First-principles data

Ta4RuC3 (R-3m); GGA-PBE; energy of formation -0.5 eV per atom
UMn2P2 (Pnma); r²SCAN; energy of formation -0.8 eV per atom
K5ZnAs2Br (P3m1); r²SCAN; energy of formation -0.9 eV per atom
MgHg(SeO3)2 (P21/c); r²SCAN; energy of formation -1.2 eV per atom
Co2Ga2Ge (P-4c2); r²SCAN; energy of formation -0.1 eV per atom
CuCr2S4 (P21/c); GGA-PBE; energy of formation -0.2 eV per atom
Na13Zn4As3 (R3m); GGA-PBE; energy of formation -0.2 eV per atom
Ba2LaCuSe4 (Cmc21); r2SCAN+rVV10; energy of formation -2.0 eV per atom